crystal  symmetry  method  remark  result
monoclinic ordered Hf0.25Ti0.75O2  C2/m  PBEsol  doubtful  effective mass of electrons 0.91 m0
hcp Ag  -  revPBE  -  DOS near EF (about ±0.2 eV) 0.289 states/eV per atom; average vF 13.39 10⁵ m/s